{"compound": "aluminium (Al)", "space_group": "Fm-3m, no. 225", "system": "cleavage through a sheet of Mg on Al sites in the (111) plane, 3.63 Mg atoms/nm² (1 per 4 primitive surface cells), charge-neutral supercell, cleaved between atomic layers 2.30 Å apart", "method": "PBEsol on rescaled r2SCAN geometries", "remark": "not checked against measurements", "change in unrelaxed cleavage energy per Mg atom with respect to the pristine crystal [eV]": -0.23, "ideal cleavage strength (rigid separation, estimated at the opening where the r2SCAN stress peaks) [GPa]": 11.4, "relative change in cohesive strength vs. the pure crystal (estimated at the r2SCAN peak-stress separation) [%]": -6.4}